Q: What does PBEsol give for CdIn (Pmmn)?
A: The volume is 23.0 Å³/atom.

Q: What does PET-OMat-S (machine-learned potential) give for Cd2MnTe3 (Cm) (+1% uniaxial strain along [010])?
A: The volume is 34.9 Å³/atom.

Q: What does revPBE+D3(BJ) give for In<sub>2</sub>BSb<sub>3</sub> (P-3m1)?
A: The volume is 23.0 Å³/atom.

Q: What does r2SCAN give for YInF<sub>6</sub> (P4/mmm) (+1.5% equibiaxial strain in (110))?
A: The volume is 19.5 Å³/atom.